First-principles data

Q: What does GLLB-SC give for Hf2GeSi3N8 (Pm) (remark: doubtful)?
A: The hole mass (harmonic mean over directions) is 2.846 m_e.

Q: What does PBEsol give for In2GaAl3Sb2As4 (Cm)?
A: The hole mass (harmonic mean over directions) is 0.092 m_e and the energy of mixing from In2GaAl3Sb6 and In2GaAl3As6 in the Cm structure is 10.31 meV/atom.